Simulation summary

r2SCAN predicts that K₆Ca₄Mn₁₀Sn₃Sb₇ [No. 99] has a largest atomic moment of 4.23 μB, a magnetisation of 0.00 T, a size of the spin polarisation at Fermi level of 0.00 % and a lead of parallel spins over the best other order of -221 meV per magnetic atom.
phonons at Γ and the response to a field (r2SCAN) gives Ag₂CdSnTe₄ [No. 82] (temperature: 600, bands: hse06, carriers: electrons, doping: 19) a static permittivity, as AMSET was given it of 13.7 and a polar phonon's effective energy of 17 meV.
r2SCAN predicts that the (001) surface plane of DyAlB₄ [No. 55] has a surface energy of 2.25 J/m2.
r2SCAN predicts that the (001) surface plane of Ta₃W₂Al [No. 123] has a surface energy of 2.27 J/m2.